Calculated properties

compound  symmetry  system  theory  work function [eV]
Heusler Co2MnSb  Fm-3m  (311)-oriented surface  r2SCAN  4.2
MoN3Nb  Cmcm  (021)-oriented surface  PBEsol  3.6
Ge2NaPd3  Imma  (101)-oriented surface  r2SCAN  4.6
MoN2Ti  P6_3/mmc  (10-10)-oriented surface  r2SCAN  3.7
Zr6Sn2C  P21/c  (011) surface  r2SCAN  4.1
CPt2W2  P6_3/mmc  (0001)-oriented surface  r2SCAN  5.0
La2AcNi6B6C3  Fmmm  (011) surface, no spin  r2SCAN  3.3
As2Zr3  Pnma  (013)-oriented surface  r2SCAN  3.7
GeNi2Si  P2_1/m  (10-1)-oriented surface, spin-restricted  r2SCAN  5.0
CoFePt7  P312  (0001)-oriented surface  r2SCAN  5.3
LaNiGa  Pnma  (201) surface, no spin  r2SCAN  3.2
Al5Fe2  P6_3/mmc  (0001)-oriented surface  r2SCAN  3.8
Ba2GePd  P2_1/m  (101)-oriented surface  PBEsol  2.4
Ga2Hf2Ru5  P-3m1  (11-20)-oriented surface  r2SCAN  4.5
BGa3Mo2Zr3  P6_3/mcm  (21-30)-oriented surface  PBEsol  4.4
La3MgO  Pm-3m  (110)-oriented surface  r2SCAN+rVV10  2.8
C15 Be2Ta  -  (100)-oriented surface  r2SCAN  3.8
InSb2Se6  P-31m  (10-12)-oriented surface  r2SCAN+rVV10  5.6
orthorhombic GeRh  -  (101)-oriented surface  r2SCAN  4.9
NiPt2Si3  Pnma  (031)-oriented surface, spin-restricted  r2SCAN  4.9
Ge3Sc2SeZr2  Cmcm  (010)-oriented surface  r2SCAN  3.4
LiN5Ta3Ti  C2/m  (101)-oriented surface  r2SCAN  4.3
C6Ti5V4  P2_1/m  (101)-oriented surface  r2SCAN  3.8
CeCoGa  C2/m  (31-1) surface, no spin  PBEsol  3.4